{"formula": "amorphous oxide of Ga and Zn in the atomic ratio 1:5", "case": "O atom (bonded to 1 Ga and 3 Zn; 3.04 Å from the defect) at an O vacancy with one H 2.1 Å away (charge -1; as H on metal; the missing O was bonded to 1 Ga and 2 Zn; the metals nearest to the vacant site are Ga at 1.4 Å, Zn at 1.7 Å, Zn at 1.7 Å, Zn at 2.9 Å and Ga at 3.2 Å)", "xc": "DFT-r2SCAN", "remark": "not checked against measurements; a learned potential made the glass; metals trap two of the electrons, and in HSE06 such forms are almost never as stable as charge +1; without the cell's charged background, about 0.2 eV higher per unit of positive charge; with the core hole its sign may differ", "ΔEB(O 1s, initial state) with respect to the pristine-film O average [eV]": 0.17, "O 1s BE shift (initial state only, same atom, defective minus pristine) [eV]": -0.17}
{"formula": "amorphous In-Ga oxide (In:Ga = 2:1)", "case": "O atom (bonded to 1 In and 2 Ga; 3.38 Å from the defect) at an O vacancy (charge +2; the missing O was bonded to 3 In and 1 Ga; nearest metals In at 2.4 Å, Ga at 2.5 Å, In at 2.5 Å, In at 2.6 Å and Ga at 3.3 Å)", "xc": "DFT-r2SCAN", "remark": "not checked against measurements; a learned potential made the glass; includes a lasting rearrangement of the glass; without the cell's charged background, about 0.2 eV higher per unit of positive charge; with the core hole its sign may differ", "ΔEB(O 1s, initial state) with respect to the pristine-film O average [eV]": 0.23, "O 1s BE shift (initial state only, same atom, defective minus pristine) [eV]": -0.07}